## MnFeO3 (Pnma)
r²SCAN+rVV10 results
net magnetic moment μ: 0.00 μB per atom

## UNa₂S₃ (C2/m)
r²SCAN+rVV10 results
theoretical density: 4.63 g/cm3
signed distance to the hull of all other phases (positive above): -86 meV per atom
E_coh per atom: 4.61 eV atom⁻¹
total DOS at the Fermi energy: 0.16 per eV per atom

## Ni₂Li₃H₁₀ (Fmmm)
r2SCAN results
theoretical density: 1.98 g/cm3
signed distance to the hull of all other phases (positive above): 77 meV per atom
E_coh per atom: 2.67 eV atom⁻¹
total DOS at the Fermi energy: 0.04 per eV per atom

## Hg₃Tl₂S₄ (C2/c)
HSE06 results
computed lowest direct bandgap: 2.56 eV

## NaEuCl3 (R3c)
r²SCAN+U, with Eu²⁺ and U = 5 eV results
energy position of the first unoccupied 4f state from r²SCAN+U: 12.4 eV
position of the highest occupied 4f level (r2SCAN+U): 2.1 eV

## AgSe₂O₅ (C2/c)
PBEsol results
W (frontier d-orbital bandwidth): 1.39 eV
maximum hopping amplitude t_max of the frontier d bands: 0.171 eV
energy spread of the frontier d-orbital levels: 0.00 eV

## ThZrO4 (P21/m)
HSE06 results
volume per atom: 12.4 A^3/atom

## CrNa₂Se₂ (Cmc2₁)
PBE results
maximum atomic magnetic moment μ_max: 3.38 μB
magnetization: 0.00 T
ferromagnetic stabilization energy relative to the lowest competing magnetic order: -11 meV per magnetic atom

## ZnCs₂BrCl₃ (P2₁2₁2₁)
HSEsol results
computed band gap Eg: 5.73 eV

## Mg₂PO₄Cl (Pna2₁)
r2SCAN results
net magnetic moment μ: 0.00 μB per atom

## Os₄YB₄ (P4₂/n)
r2SCAN results
ΔHf: -0.43 eV atom⁻¹

## ScCeS₂ (R3̄m)
PBE results
theoretical density: 5.07 g/cm3
signed distance to the hull of all other phases (positive above): 12 meV per atom
E_coh per atom: 5.61 eV atom⁻¹
total DOS at the Fermi energy: 1.32 per eV per atom